Simulation summary

DFT-r2SCAN gives TiC/ZnS (001) an interfacial energy σ of -0.08 J/m^2.

DFT-r2SCAN predicts that Y3Si5/Si (111), with interfacial Pt has an interfacial energy σ of -0.50 J/m^2.

DFT-r2SCAN predicts that Ti/GaP (100) has an interfacial energy σ of -1.70 J/m^2.

DFT-r2SCAN gives Au3Cu/AlP (110) an interfacial energy σ of 0.57 J/m^2.

DFT-r2SCAN predicts that Au5Sn/AlP (001) has an interfacial energy σ of 0.32 J/m^2.

DFT-r2SCAN gives Mg2La on AlGaN2(000-1) an interfacial energy σ of 0.03 J/m^2.

DFT-r2SCAN gives Hf5Si3 on Si(110), with segregated Se an interfacial energy σ of 0.79 J/m^2.

DFT-r2SCAN gives Pt7Cu on β-Ga2O3(100) an interfacial energy σ of 2.02 J/m^2.

DFT-r2SCAN gives Ca/AlP (110) an interfacial energy σ of -1.96 J/m^2.

DFT-r2SCAN predicts that Mo2C on AlGaN2(000-1) has an interfacial energy σ of 0.83 J/m^2.

DFT-r2SCAN gives Pd2Si on ZnTe(110) an interfacial energy σ of 0.82 J/m^2.

DFT-r2SCAN gives Pd2Ga/AlSb (001) an interfacial energy σ of 0.31 J/m^2.

DFT-r2SCAN gives Nb3Sn/c-BN (110) an interfacial energy σ of 3.44 J/m^2.

DFT-r2SCAN gives ZrGe2/3C-SiC (110) an interfacial energy σ of 2.19 J/m^2.

DFT-r2SCAN gives Zr on InAs(110) an interfacial energy σ of -1.55 J/m^2.

DFT-r2SCAN gives Hf5Ge3/InAs (100) an interfacial energy σ of -0.13 J/m^2.

DFT-r2SCAN gives La2Ni3/H-terminated diamond (100) an interfacial energy σ of 1.10 J/m^2.

DFT-r2SCAN gives PtGa2/AlN (0001) an interfacial energy σ of 2.06 J/m^2.

DFT-r2SCAN gives Ti5Si3/AlN (0001) an interfacial energy σ of 1.18 J/m^2.

DFT-r2SCAN predicts that PtGe2 on InAlP2(001) has an interfacial energy σ of 0.77 J/m^2.

DFT-r2SCAN gives Ru/InAlP2 (001) an interfacial energy σ of 0.82 J/m^2.

DFT-r2SCAN gives NbGa3 on β-Ga2O3(001) an interfacial energy σ of 1.50 J/m^2.

DFT-r2SCAN gives W5Si3/AlN (10-10) an interfacial energy σ of 2.73 J/m^2.

DFT-r2SCAN predicts that α-FeSi2 on Si(110), with segregated P has an interfacial energy σ of 1.13 J/m^2.